Calculated properties

r2SCAN gives Cu2Ga2S3Te (C2) a unit-cell parameter a of 12.14 Å, a cell parameter along the b axis of 5.484 Å and a lattice parameter c of 5.515 Å.
LDA predicts that the O_N defect in ε-Ni3N (site fraction 1/6) has a density of states within about 0.4 eV of the Fermi energy of 0.744 states/eV per atom.
HSE06 predicts that Ga2SSeTe (Cm, #8) has a V/N of 26.9 Å^3/atom.
SOGGA gives chalcopyrite ZnGeN2 a conduction-band effective mass of 0.17 m0.
PBEsol gives Pb substituting for In in TlCu2InCl6 (R-3) (1 in 4) a calculated max. energy gap near EF of 1.366 eV and a calculated HOMO-LUMO gap of 0.000 eV.
PBEsol gives Sr2MgRh4As3 (C222, #21) a density of states within about 0.4 eV of the Fermi energy of 0.544 states/eV per atom.
r2SCAN gives LaZn2GaGe (P4/nmm) a unit-cell parameter a of 4.309 Å and a lattice parameter c of 10.50 Å.
BLYP predicts that the Hf_Sr defect (8-fold site) in beta-Sr2SiO4 (P21/c, #14) (site fraction 1/8) (remark: doubtful: differences from other cells or methods may come from unequal k-meshes, smearings or other settings) has a max. atomic spin moment ms of 1.018 μ_B.
PBEsol predicts that Mo substituting for Fe in L12 FePd3 (Pm-3m) (1 in 8) (remark: doubtful) has a total spin magnetic moment of the cell of 31.2 μ_B.
r2SCAN+SOC predicts that the neutral v_Ir defect in Ba2IrO6 (P63mc, #186) (54-atom supercell) has a density of states within about 0.4 eV of the Fermi energy of 0.481 states/eV per atom.
optB86b-vdW gives Sc2Ag2C (10-11) (R-3m, #166) (11.2-Å-thick slab) (remark: doubtful: the cells may differ in a second way, such as a distortion that only some of them made, so their differences needn't come from the stated change) a work function φ of 3.15 eV.
WC predicts that the (100) surface of Ru2O5 (C2/m) (7.7 Å film) has a work function φ of 5.42 eV.
PBEsol gives the (001) surface of La2Au4Ag3 (Fmmm) (7.2 Å film) a calculated electronic band gap of 0.00 eV.
r2SCAN+rVV10 predicts that an atomically thin sheet of W2MoS4Te2 (Cm, #8) (2-layer) has a calculated electronic band gap of 0.58 eV.
HSE06 predicts that the neutral v_Te defect in CuGa2Te4 (P-42m, #111) (28-atom supercell, referenced to the pure elements) (remark: doubtful: it includes the strain energy of another functional's geometry) has an E_form of 0.90 eV.
PBEsol gives Ca substituting for Y in YPb3 (Pm-3m) (12.5% Ca) (remark: doubtful) a density of states within about 0.4 eV of the Fermi energy of 0.539 states/eV per atom.
HSE06 gives the Ni_Au defect in CaAu4Cd2 (I4/mmm, #139) (site fraction 1/16) (remark: doubtful: it includes the strain energy of another functional's geometry) a substitution energy E_sub of 0.95 eV.
r2SCAN predicts that Y3Au2Zn3 (Cmcm) has a density of states within about 0.4 eV of the Fermi energy of 0.705 states/eV per atom.
PBEsol predicts that CrPdPt2 (P4/mmm, #123) has an excess enthalpy over a mechanical mixture of Pm-3m CrPt3 and Pm-3m CrPd3 of -13.45 meV atom⁻¹.
r2SCAN gives the neutral P_i defect in Al8P5Sb3 (Amm2, #38) (32-atom supercell) a max. displacement of host atoms of 0.508 Å.
LDA predicts that the (10-11) surface of AlB2-type MgB2 (P6/mmm) (6.3 Å film) has a work function φ of 4.04 eV.
r2SCAN gives Fe8Co4SiGe3 (P-43m, #215) an E_form of -0.15 eV per atom.
PBEsol gives Ru3Co2 (10-10) (P-3m1, #164) (9.1-Å-thick slab) a density of states within about 0.2 eV of the Fermi energy of 1.291 states/eV per atom, a degree of spin polarisation around EF of -3.09 % and a max. atomic spin moment ms of 1.686 μ_B.
r2SCAN gives Pt3Cu4Al (R3m, #160) a V/N of 13.5 Å^3/atom.
HSE06 gives perovskite YVO3 (0 0 1) (Pnma, #62) (7.8-Å-thick slab) (remark: doubtful: it includes the strain energy of another functional's geometry) a surface energy σ of 1.55 J/m2.
r2SCAN gives Pt5NiGe4 (Amm2, #38) an E_form of -0.41 eV per atom.
BEEF-vdW predicts that V substituting for Hf in Hf3ZrC2 (R-3m) (1 in 12) (remark: doubtful: it includes the strain energy of another functional's geometry) has a substitution energy E_sub of 0.93 eV.
HSE06 gives Mg2SeTe (11-20) (R-3m, #166) (12.1-Å-thick slab) a surface energy σ of 0.55 J/m2.
r2SCAN+rVV10 gives the Cd_Co defect in TiCoSi (P-62m, #189) (site fraction 1/9) a density of states within about 0.4 eV of the Fermi energy of 0.630 states/eV per atom.
PBEsol predicts that a (10-10)-oriented film of CaLa2Te3 (slab thickness ca. 12 Å, Miller indices {211} in the underlying cubic lattice, Ce substitution at the outermost La positions) has an average nearest-neighbour interatomic distance of 3.065 Å, a thickness d from the bottommost to the topmost atom of 10.19 Å and a first-neighbor distance from a substitutional site to the film's host atoms of 3.019 Å.
r2SCAN predicts that a neutral Zn-on-Ag antisite in BaAgZn2 (R3m) (32-atom cell) has a density of states within about 0.4 eV of the Fermi energy of 0.554 states/eV per atom.
HSE12 gives Hg4ZnS5 (1 0 0) (I-4m2, #119) (4.1-Å-thick slab) a VBM depth below vacuum of 6.17 eV.